Simulation summary

| Crystal | Symmetry | System | Functional | Remark | Substitution energy E_sub [eV] |
|---|---|---|---|---|---|
| tetragonal CeIrGe3 | I4mm | silicon-on-germanium substitution (4-fold site), 1 in 15 | optPBE-vdW | doubtful: it includes the strain energy of another functional's geometry | -0.21 |
| hexagonal ScAgGe | P-6m2 | gallium-on-germanium substitution, 1 in 12 | DFT (LDA) | doubtful: it includes the strain energy of another functional's geometry | -0.04 |
| L12 TiRh3 | - | germanium-on-titanium substitution, 1 in 8 | MACE-MPA-0 (machine-learned potential) | - | 1.36 |
| rhombohedral Al6C3N2 | R-3m | fluorine-on-carbon substitution (6-fold site), 1 in 12 | r2SCAN+D4 | - | -0.19 |
| cubic Mn2RhGa | F-43m | tin-on-gallium substitution, 1 in 8 | DFT (r2SCAN) | not the ground state; doubtful | 0.54 |
| rock-salt scandium phosphide | - | tellurium-on-phosphorus substitution, 1 in 27 | hybrid DFT (HSE06) | doubtful: it includes the strain energy of another functional's geometry | 0.45 |
| clinoenstatite-type magnesium metagermanate | - | boron-on-germanium substitution, 1 in 8 | TM | doubtful: it includes the strain energy of another functional's geometry | 0.75 |
| L12 Fe3Pt | Pm-3m | bismuth-on-iron substitution, 1 in 24 | DFT (PBEsol) | doubtful | 1.22 |